First-principles data

- Mg$_5$Pt$_6$Zn [Immm]: DFT (r2SCAN) width of the photon-energy range with hyperbolic dispersion 0.00 eV, interband ε$_2$ averaged over 800–2500 nm 21
- AgZn$_6$Ga$_2$ [Immm]: DFT (r2SCAN) width of the photon-energy range with hyperbolic dispersion 0.00 eV, interband ε$_2$ averaged over 800–2500 nm 45
- La2NiAg [P21/m]: DFT (r2SCAN) width of the photon-energy range with hyperbolic dispersion 0.00 eV, interband ε$_2$ averaged over 800–2500 nm 37
- Y4Ni2Ga5 [P2/m]: DFT (r2SCAN) width of the photon-energy range with hyperbolic dispersion 0.00 eV, interband ε$_2$ averaged over 800–2500 nm 40
- La$_8$CuAg$_2$ [C2/m]: DFT (r2SCAN) width of the photon-energy range with hyperbolic dispersion 0.00 eV, interband ε$_2$ averaged over 800–2500 nm 54
- SrRh$_2$Ga$_5$ [Immm]: DFT (r2SCAN) width of the photon-energy range with hyperbolic dispersion 0.00 eV, interband ε$_2$ averaged over 800–2500 nm 36
- Mg$_{14}$ZrCu [P$\bar{6}$m2]: DFT (r2SCAN) width of the photon-energy range with hyperbolic dispersion 0.00 eV, interband ε$_2$ averaged over 800–2500 nm 72
- Ba$_2$Au$_6$ZnSn [C2/m]: DFT (r2SCAN) width of the photon-energy range with hyperbolic dispersion 0.00 eV, interband ε$_2$ averaged over 800–2500 nm 41
- ScAu$_3$ [I4/mmm]: DFT (r2SCAN) width of the photon-energy range with hyperbolic dispersion 0.00 eV, interband ε$_2$ averaged over 800–2500 nm 32
- MgAu2Al [P63/mmc]: DFT (r2SCAN) width of the photon-energy range with hyperbolic dispersion 0.00 eV, interband ε$_2$ averaged over 800–2500 nm 16
- Sc$_4$NCl$_6$ [Pbam]: DFT (r2SCAN) width of the photon-energy range with hyperbolic dispersion 1.14 eV, interband ε$_2$ averaged over 800–2500 nm 3.1
- Zr$_3$Rh$_2$Pd [P4/mmm]: DFT (r2SCAN) width of the photon-energy range with hyperbolic dispersion 0.00 eV, interband ε$_2$ averaged over 800–2500 nm 33
- Sn2Se3 [P-3m1]: r2SCAN+rVV10 width of the photon-energy range with hyperbolic dispersion 0.00 eV, interband ε$_2$ averaged over 800–2500 nm 14
- ScCu$_3$Ge$_2$ [C2/m]: DFT (r2SCAN) width of the photon-energy range with hyperbolic dispersion 0.00 eV, interband ε$_2$ averaged over 800–2500 nm 33
- HoCd$_3$ [Cmcm]: DFT (r2SCAN) width of the photon-energy range with hyperbolic dispersion 0.00 eV, interband ε$_2$ averaged over 800–2500 nm 37
- Sr$_2$Au$_4$Zn$_3$Ga [P$\bar{4}$m2]: DFT (r2SCAN) width of the photon-energy range with hyperbolic dispersion 0.00 eV, interband ε$_2$ averaged over 800–2500 nm 48